At the DFT-HSE06 level, ordered Ti2Mo0.5W0.5SeTe5 (space group Cm) (-2% [010] uniaxial strain) shows a calculated energy gap of 0.00 eV.
According to PBE0, C6Br4O6Ru2 (space group C2/m) (pressure: 2 GPa) has a calculated energy gap of 4.21 eV.
At the PBEsol+DMFT level, Sc2NiAg (space group P4/mmm) shows a calculated energy gap of 0.00 eV.
According to DFT-HSE06, Sr6AsP2At3 (space group C2/m) (-2% [100] uniaxial strain) has a calculated energy gap of 2.18 eV.
According to DFT (LDA), Ga4NP2Sb (space group P3m1) has a calculated energy gap of 0.00 eV.
According to HSE06+D3(BJ), HgInBr4 (space group P-1) has a calculated energy gap of 3.25 eV.
At the DFT-HSE06 level, NiVO4 (space group Imma) shows a calculated energy gap of 1.73 eV.
According to DFT-HSE06, YWN3 (space group C2/c) (pressure: 2.5 GPa) has a calculated energy gap of 3.49 eV.
When Am (β) is measured, the band gap is 0 eV (a metal, no gap). According to PBEsol+SOC, Am (space group I4/mmm) has a calculated energy gap of 0.00 eV.
At the DFT-HSE06 level, Fe6PtNi2 (space group P-3m1) shows a calculated energy gap of 0.00 eV.
At the DFT-PBEsol level, MgBe2Zn2S5 (space group R3m) ((10-10) in-plane biaxial strain of -3%) shows a calculated energy gap of 2.47 eV.
According to DFT-PBEsol, ScS2 (space group P21/c) has a calculated energy gap of 0.00 eV.